LaMnTeO6 (C2/c) by r²SCAN+U -> net moment 0.44 μB per atom
As2 Co1 Mn1 (Pnnm, No. 58) by DFT (r2SCAN) -> net moment 1.07 μB per atom
Ca2 Ce1 P4 Pa1 (P2/m, No. 10) by DFT (r2SCAN) -> net moment 0.12 μB per atom
Ir1 Na1 O6 Pb2 (R3, No. 146) by DFT (r2SCAN) -> net moment 0.00 μB per atom